Simulation summary

SrB6 (space group Pm-3m) by r²SCAN => enthalpy of formation -0.53 eV/atom [experimental value: formation enthalpy = -50.4 kcal/mol, or -0.312 eV/atom (298 K)]
Ti5SiSb2 (space group I4/mcm) by r2SCAN+rVV10 => enthalpy of formation -0.72 eV/atom
AgRh(CO3)2 (space group P63/m) by r²SCAN => enthalpy of formation -1.10 eV/atom
HfMgZr (space group P4/nmm, No. 129) by r²SCAN => enthalpy of formation 0.00 eV/atom
calcium iodide (space group Pbca, No. 61) by r²SCAN => enthalpy of formation -1.82 eV/atom [experimental value: CaI2 (P-3m1): formation enthalpy = -127.8 kcal/mol]
BaAu2S2 (space group I41/amd) by r²SCAN => enthalpy of formation -1.10 eV/atom
Pt3Ta (space group Pmmn, No. 59) by r²SCAN => enthalpy of formation -0.77 eV/atom
Pt3B2 (space group R-3c) by GGA-PBE => enthalpy of formation -0.22 eV/atom
BaLiO4V (space group I-4, No. 82) by r²SCAN => enthalpy of formation -2.88 eV/atom
AuCaPd (space group Pnma, No. 62) by r²SCAN => enthalpy of formation -0.69 eV/atom
Ba11F21Sb3Te5 (space group P3m1, No. 156) by HSE06+D3 => enthalpy of formation -3.29 eV/atom
BiCsO6Sn2 (space group P4/mmm, No. 123) by GGA-PBE => enthalpy of formation -1.35 eV/atom
Ge2O6Ti (space group R3, No. 146), NM calculation by r2SCAN+rVV10 => enthalpy of formation -2.26 eV/atom
H2NiTc (space group R-3m, No. 166) by r²SCAN => enthalpy of formation 0.08 eV/atom
GeHfSi (space group Cmcm, No. 63) by r²SCAN => enthalpy of formation -0.53 eV/atom
Cl2RbTl (space group P4/mmm, No. 123) by r2SCAN+rVV10 => enthalpy of formation -1.74 eV/atom